Calculated properties

According to r2SCAN+rVV10, HfO2, polar orthorhombic phase (Pca21) (clamped to the polar phase's (001) plane at -3% biaxial strain, in its own lowest orientation) has an effective coordination number of Hf of 6.8, a mean bond length of Hf of 2.123 Å, an effective coordination number of O of 3.4 and a mean bond length of O of 2.122 Å. At the r2SCAN+rVV10 level, orthorhombic (oIII, Pca2_1) HfO2 with 1.56% of its oxygen sites left vacant without charge compensation ((001) film at 0% biaxial strain, Hf32O63 cell) shows an effective coordination number of Hf of 6.7, a mean bond length of Hf of 2.130 Å, an effective coordination number of O of 3.4 and a mean bond length of O of 2.129 Å. At the r2SCAN+rVV10 level, a rutile-based superlattice of TiO2 and HfO2 layered parallel to the (001) plane (7 and 1 cation planes in turn, stress-free, space group Pmna) (remark: not checked against measurements) shows an effective coordination number of Hf of 6, a largest displacement of Hf from its ideal site of 0.00 Å and a largest displacement of O from its ideal site of 0.12 Å. According to r2SCAN+rVV10, the monoclinic P21/c phase of HfO2 with 3.12% uncompensated vacancies on the O sublattice (stress-free, Hf32O62 cell) has an effective coordination number of Hf of 6.5, a mean bond length of Hf of 2.124 Å, an effective coordination number of O of 3.4 and a mean bond length of O of 2.125 Å. According to r2SCAN+rVV10, Hf0.5Zr0.5O2 (monoclinic, P21/c) (clamped to the polar phase's (101) plane at -2% biaxial strain, in its own lowest orientation, one quasi-random Hf16Zr16O64 cell) (remark: the monoclinic phase is strongly distorted) has an effective coordination number of Hf of 6.1, a mean bond length of Hf of 2.104 Å, an effective coordination number of Zr of 6.2, a mean bond length of Zr of 2.120 Å, an effective coordination number of O of 3.2 and a mean bond length of O of 2.116 Å. At the r2SCAN+rVV10 level, perovskite SrHfO3 with 2 substitutional Al_Hf and 1 V_O in 8 formula units (lowest arrangement found, stress-free, space group Amm2) (remark: not checked against measurements) shows an effective coordination number of Hf of 6, a largest displacement of Hf from its ideal site of 0.02 Å, a mean bond length of Al of 1.875 Å, a shortest bond of Al of 1.785 Å, an effective coordination number of Al of 4.9 and a largest displacement of Al from its ideal site of 0.23 Å. According to r2SCAN+rVV10, the tetragonal P42/nmc phase of Hf0.25Zr0.75O2 with 6.25% of the O sublattice left vacant without charge compensation (stress-free, one quasi-random Zr24Hf8O60 cell) has an effective coordination number of Hf of 6.5, a mean bond length of Hf of 2.136 Å, an effective coordination number of Zr of 6.3, a mean bond length of Zr of 2.155 Å, an effective coordination number of O of 3.4 and a mean bond length of O of 2.149 Å. According to r2SCAN+rVV10, tetragonal HfO2 (P42/nmc) doped with nitrogen on 3.12% of the anion sites, charge-balanced by oxygen vacancies on 1.56% of the O sites (clamped to the polar phase's (001) plane at +2% biaxial strain, in its own lowest orientation, Hf32O61N2 cell) (remark: the tetragonal cell is distorted, and is tetragonal only on average) has an effective coordination number of Hf of 6.2, a mean bond length of Hf of 2.126 Å, an effective coordination number of O of 3.2, a mean bond length of O of 2.128 Å, an effective coordination number of N of 3.6 and a mean bond length of N of 2.140 Å. According to r2SCAN+rVV10, (Zn, Hf)-codoped w-Al0.75Sc0.25N with Zn on 2.08% and Hf on 2.08% of cation sites (stress-free, one quasi-random Al34Sc12HfZnN48 cell) has an effective coordination number of Hf of 4.0, a mean bond length of Hf of 2.053 Å, an effective coordination number of N of 3.8 and a mean bond length of N of 1.934 Å. According to r2SCAN+rVV10, perovskite SrHfO3 with 1 Y_Hf and 1 Ta_Hf substitutions in 8 formula units (lowest arrangement found, stress-free, space group P-1) (remark: not checked against measurements) has an effective coordination number of Hf of 6, a largest displacement of Hf from its ideal site of 0.00 Å, a mean bond length of Ta of 1.997 Å, a shortest bond of Ta of 1.952 Å, an effective coordination number of Ta of 5.9 and a largest displacement of Ta from its ideal site of 0.00 Å. At the r2SCAN+rVV10 level, SrHfO3 crystallized in a perovskite lattice (stress-free, space group Pnma) (remark: not checked against measurements) shows an effective coordination number of Hf of 6, a largest displacement of Hf from its ideal site of 0.00 Å and a largest displacement of O from its ideal site of 0.41 Å. According to r2SCAN+rVV10, the tetragonal P42/nmc phase of HfO2 with 3.12% of the O sublattice left vacant without charge compensation (clamped to the polar phase's (111) plane at 0% biaxial strain, in its own lowest orientation, Hf32O62 cell) has an effective coordination number of Hf of 6.4, a mean bond length of Hf of 2.133 Å, an effective coordination number of O of 3.3 and a mean bond length of O of 2.133 Å. According to r2SCAN+rVV10, perovskite SrHfO3 with 1 Y for Hf and 1 interstitial H in 8 formula units (lowest arrangement found, stress-free, space group P1) (remark: not checked against measurements) has an effective coordination number of Hf of 5.9, a largest displacement of Hf from its ideal site of 0.09 Å, a mean bond length of Y of 2.215 Å, a shortest bond of Y of 2.185 Å, an effective coordination number of Y of 5.9 and a largest displacement of Y from its ideal site of 0.02 Å. According to r2SCAN+rVV10, anatase (TiO2)_8 containing 1 substitutional Hf at Ti positions ((001) film at +2% biaxial strain, space group P2) (remark: not checked against measurements) has an effective coordination number of Hf of 6, a largest displacement of Hf from its ideal site of 0.02 Å and a largest displacement of O from its ideal site of 0.13 Å. According to r2SCAN+rVV10, orthorhombic (oIII, Pca2_1) Hf0.5Zr0.5O2 with 1.56% of its oxygen sites left vacant without charge compensation ((111) film at +2% biaxial strain, one quasi-random Hf16Zr16O63 cell) has an effective coordination number of Hf of 6.7, a mean bond length of Hf of 2.143 Å, an effective coordination number of Zr of 6.4, a mean bond length of Zr of 2.152 Å, an effective coordination number of O of 3.4 and a mean bond length of O of 2.147 Å. At the r2SCAN+rVV10 level, perovskite CaHfO3 (stress-free, space group Pnma) (remark: not checked against measurements) shows an effective coordination number of Hf of 6, a largest displacement of Hf from its ideal site of 0.00 Å and a largest displacement of O from its ideal site of 0.62 Å. According to r2SCAN+rVV10, monoclinic HfO2, space group P21/c, anion-doped with nitrogen (6.25% of anion sites) and containing 3.12% compensating oxygen vacancies (stress-free, Hf32O58N4 cell) has an effective coordination number of Hf of 6.6, a mean bond length of Hf of 2.125 Å, an effective coordination number of O of 3.4, a mean bond length of O of 2.127 Å, an effective coordination number of N of 3.8 and a mean bond length of N of 2.117 Å. At the r2SCAN+rVV10 level, perovskite CaTiO3 with 3 Hf for Ti in 8 formula units (one quasi-random cell, stress-free, space group P1) (remark: not checked against measurements) shows an effective coordination number of Hf of 6, a largest displacement of Hf from its ideal site of 0.02 Å, a mean bond length of Ti of 1.957 Å, a shortest bond of Ti of 1.872 Å, an effective coordination number of Ti of 5.7 and a largest displacement of Ti from its ideal site of 0.12 Å. According to r2SCAN+rVV10, rutile TiO2 with 1 Hf for Ti in 16 formula units (stress-free, space group Fmmm) (remark: not checked against measurements) has an effective coordination number of Hf of 6, a largest displacement of Hf from its ideal site of 0.00 Å and a largest displacement of O from its ideal site of 0.11 Å.